DFT results

Within rev-vdW-DF2//r2SCAN+rVV10, Cl2 adsorbate on non-crystalline HfO2 with an areal density of 6.7 OH groups per nm² (adsorbed without dissociation, 0.84/nm²) (remark: not checked against measurements; one small patch, and a learned potential made the glass) is found to have an energy of adsorption, negative when adsorption is favorable of -0.62 eV.
Within B2GP-PLYP-D3(BJ)//ωB97X-D3(BJ), the gas-phase ion-pair dissociation e⁻ + GeH2(NH3) → GeH(NH3)⁺ + H⁻ + e⁻ (remark: not checked against measurements) is found to have a thermochemical threshold at 0 K of 8.70 eV.